First-principles data

Calculations on a (10-10) slab of intermetallic Cu5Zn (P-3m1) (thickness t = 6.6 Å) with DFT-PBEsol (remark: doubtful) yield an electronic density of states near the Fermi level (within about 0.2 eV) of 0.348 states/eV per atom.
With DFT-PBEsol, we obtain for a (010) slab of intermetallic TaWMo3 (Cm) (thickness t = 4.5 Å) an electronic density of states near the Fermi level (within about 0.2 eV) of 1.127 states/eV per atom.
With DFT-PBE, we obtain for a (001) slab of intermetallic AuCuSn2 (Pnnm) (thickness t = 6.6 Å) (remark: doubtful) an electronic density of states near the Fermi level (within about 0.2 eV) of 0.704 states/eV per atom.
With DFT-r2SCAN, we obtain for a (001) slab of intermetallic NiFe (Pmma) (thickness t = 12.9 Å) an electronic density of states near the Fermi level (within about 0.2 eV) of 0.592 states/eV per atom, a spin polarization near E_F of -50.16 % and a maximum atom-resolved spin moment of 3.150 Bohr magnetons.
With DFT-r2SCAN, we obtain for a (111) slab of bcc molybdenum (thickness t = 5.4 Å) an electronic density of states near the Fermi level (within about 0.2 eV) of 1.134 states/eV per atom.
Calculations on a (100) slab of intermetallic Ru3Ir (Imm2) (thickness t = 8.1 Å) with DFT-PBE yield an electronic density of states near the Fermi level (within about 0.2 eV) of 1.488 states/eV per atom.
With DFT (LDA), we obtain for B2 cobalt aluminide (Pm-3m) an electronic density of states near the Fermi level (within about 0.2 eV) of 0.389 states/eV per atom and a ⟨v_F⟩ of 3.072 10⁵ m/s.
With DFT-PBEsol, we obtain for the (11-20) surface of ScVNO (R3m) (9.0 Å film) (remark: doubtful) an electronic density of states near the Fermi level (within about 0.2 eV) of 0.634 states/eV per atom.
With DFT-r2SCAN, we obtain for a (111) surface slab of intermetallic YIn3 (ca. 11 Å thick) (remark: doubtful) an electronic density of states near the Fermi level (within about 0.2 eV) of 0.464 states/eV per atom.
Calculations on a (110) slab of InPb4Te5 (indium lead telluride) (I4/mmm) (thickness t = 12.8 Å) with DFT-PBEsol yield an electronic density of states near the Fermi level (within about 0.2 eV) of 0.160 states/eV per atom.
With DFT-PBEsol, we obtain for the (001) surface of TiMo2Si6 (C222) (6.5 Å film) an electronic density of states near the Fermi level (within about 0.2 eV) of 0.564 states/eV per atom.
Calculations on a (010) slab of intermetallic TiMo (Cmmm) (thickness t = 13.8 Å) with DFT (LDA) yield an electronic density of states near the Fermi level (within about 0.2 eV) of 1.130 states/eV per atom.